Ti3Cu4Ga2 (P-62m, hexagonal) by r²SCAN → phonon contribution to the basal-plane electrical resistivity at 300 K 84.19 uOhm cm, 300 K lattice-scattering resistivity along c 26.25 uOhm cm, electron-phonon coupling strength λ 0.287, electronic mean free path at T = 300 K 5.082 nm